compound & space group & case & functional & remark & result \\
\hline
Al2CuMg & Cmcm & r2SCAN structure, axes a < c < b & PBEsol + Boltzmann transport with a constant mean free path & the same calculation in r2SCAN missed its lab check & ordinary RH (B ∥ a, B → 0, 295 K) 2.81 ×10⁻¹⁰ m³/C; ordinary low-field Hall coefficient RH for B ∥ b at 295 K (negative for electrons) 3.40 ×10⁻¹⁰ m³/C; low-field ordinary Hall coefficient RH at 295 K for B ∥ c 2.69 ×10⁻¹⁰ m³/C; orientation-averaged normal Hall coefficient at 295 K (low field, negative for n-type conduction) 2.97 ×10⁻¹⁰ m³/C \\
bare silicon (001) surface with a 2×1 reconstruction & - & band of the antisymmetric Si-H stretch of SiH3 bonded to Si (2 modes per cell) at the reacting site after the step SiH4(g) → SiH3* + H* (at the two atoms of one dimer (bare Si and bare Si)), 2.4 nm² cell & r2SCAN+rVV10 & the product may have lower forms & intensity-weighted mean harmonic frequency 2211 1/cm; ν_anh (Morse estimate) 2134 1/cm; harmonic frequency ω of the deuterated analog (D for H) 1598 1/cm \\
single gas-phase pair of neutral Cu and I atoms & - & lowest electronic state found, spin-unrestricted & scalar-relativistic CCSD(T) & unlike r2SCAN's & net number of unpaired spins at a separation of 0.6 Å 0.00 \\
polar orthorhombic (Pca21) HfO2 with Al on 6.25% of the cation sites and Nb on 6.25% of the cation sites & - & (001) film at -2% biaxial strain, one quasi-random Hf28Al2Nb2O64 cell & r2SCAN+rVV10 & not checked against measurements & cell length a 5.130 Å; lattice constant b 4.879 Å; lattice constant c 5.087 Å \\
gaseous PH2(OEt) & - & name: ethoxyphosphine & ωB97X-D3(BJ) & - & Hirshfeld charge of the phosphorus atom 0.14 e; q_Hirshfeld of each terminal H on the central P -0.02 e; net Hirshfeld charge on the ethoxide ligand -0.10 e \\
a-Si2N2O with mixed termination (1.7 NH2 + 3.4 OH + 3.4 NH per nm²) & - & reaction N-H* + Ru(tmm)(CO)3 → N-Ru(CO)3(tmm·H)* (Ru(tmm)(CO)3 = tricarbonyl(trimethylenemethane)ruthenium), 1.18 nm² cell & optB88-vdW//r2SCAN+rVV10 & r2SCAN+rVV10 missed its lab check on barriers; a lower path may exist; its edge-sharing tetrahedra may be unusually reactive; one patch of a glass that a learned potential made; the slab has a lower form & transition-state energy relative to the adsorbed state 1.50 eV; apparent activation energy relative to the separated reactants 0.64 eV \\
Ca2Pd3Ge & R-3m & r2SCAN structure & r2SCAN + Boltzmann transport with a constant relaxation time & this method missed its lab check on Hall coefficients for a constant mean free path; a component's sign depends on the scattering that is assumed & ordinary RH (B ∥ a, B → 0, 295 K) -2.54 ×10⁻¹⁰ m³/C; low-field ordinary Hall coefficient RH at 295 K for B ∥ c -1.40 ×10⁻¹⁰ m³/C; orientation-averaged normal Hall coefficient at 295 K (low field, negative for n-type conduction) -2.16 ×10⁻¹⁰ m³/C \\
amorphous InGaZnO4 of low density (5.24 g/cm³) & - & Zn atom (bonded to 3 O and 1 H; to 4 O without the defect; 1.65 Å from the defect) at an O vacancy holding one H (charge -1; as H on metal; the missing O was bonded to 1 Ga and 2 Zn; nearest metals Zn at 1.6 Å, Ga at 1.7 Å, Zn at 2.1 Å, Zn at 2.8 Å and Zn at 3.7 Å) & HSE06 on r2SCAN geometries & such values missed their lab check; a learned potential made the glass; it may ionize in a larger cell; metals trap two of the electrons, and in HSE06 such forms are almost never as stable as charge +1 & ⁶⁷Zn C_Q -26.5 MHz \\
adsorbed cobalt cluster of 5 atoms on the clean W-terminated WC(0001) surface & - & unreacted with the surface & RPBE & the same calculation in r2SCAN+rVV10 missed its lab check & energy of the heaped or upright form less the flat-lying form 1.33 eV \\
clean Cu(100) surface & - & Cl atom (bonded to 4 Cu of the surface) of reacted MoO2Cl2 (split into ClMoO2 (on Cu) and Cl (on Cu)), coverage 0.99 per nm² & r2SCAN+rVV10 & other products may be lower & smallest r(Cl–Cu) to a substrate atom 2.41 Å; longest adsorbate–surface Cl–Cu bond 2.45 Å; perpendicular height above the outermost heavy atom of the adsorbate-free substrate 1.7 Å \\
missing oxygen atom in amorphous In-Ga-Zn oxide with In, Ga and Zn in the atomic ratio 2:1:3 & - & 162-atom sample no. 2 & DD-PBE0 & a learned potential made the glass; not checked against measurements & energy of the conduction band minimum relative to the (+2/0) transition level, between each charge state's most favourable site -0.05 eV \\
wurtzite GaN(0001) film sandwiched between C-terminated TaC(111) electrodes under short-circuit conditions & - & 8 cation planes thick, rock-salt TaC strained to fit the film, single domain & spin-polarized r2SCAN+rVV10 on geometries relaxed without spin & the same calculation in r2SCAN+rVV10 missed its lab check; an interface reacted; includes any change in the interface's bonding & ferroelectric modulation of the electron barrier height (polarisation away from minus towards the electrode) -0.90 eV \\
gas-phase dissociation Hthd → thd + H & - & parent molecule: 2,2,6,6-tetramethyl-3,5-heptanedione (enol), thd: the neutral radical of the 2,2,6,6-tetramethyl-3,5-heptanedionato ligand & PBE0-D3(BJ)//ωB97X-D3(BJ) & not checked against measurements & BDE(0 K) 4.10 eV \\
Al at the Σ7 (321) symmetric tilt boundary with a [-111] tilt axis in bcc molybdenum & - & substituting for Mo, 5.38 solute atoms per nm² & PBEsol + Landauer transport & the same calculation in r2SCAN missed its lab check on pure metals' clean boundaries; the solute changed the boundary's structure; may not be converged & additional specific resistance due to the solute 0.487 fΩ m²; resistance–area product (RA) 1.23 fΩ m²; R̄ 60.2 %; Landauer G/A 0.4908 ×10¹⁵ S/m² \\
cleavage of the BClBr–Cl bond in gas-phase BCl2Br & - & - & B2GP-PLYP-D3(BJ)//ωB97X-D3(BJ) & not checked against measurements & BDE(0 K) 4.98 eV \\
the gas-phase dissociative electron attachment e⁻ + MoF5 → MoF4⁻ + F & - & - & r2SCAN-D4//ωB97X-D3(BJ) & not checked against measurements & thermodynamic threshold energy at 0 K 2.13 eV \\